Compound  Case  Theory  Remark  Reaction energy at infinite separation of the adsorbed species [eV]
OH* → H* + O* on O-precovered Ru(10-15) (8.9 O atoms/nm²)  in-plane cell area 1.35 nm²  RPBE//rev-vdW-DF2  not checked against measurements; the layer rearranges into a higher form than its reference, and a lower one may exist; the search may have missed a lower arrangement of the layer  0.93
elementary step *MoO2Br2 + *AlH3 → *AlH3Br + *MoO2Br on the Mo(110) surface  -  RPBE//rev-vdW-DF2  this method puts whole depositions too far uphill; a bond is so stretched that an adsorbate may be little more than its pieces  0.04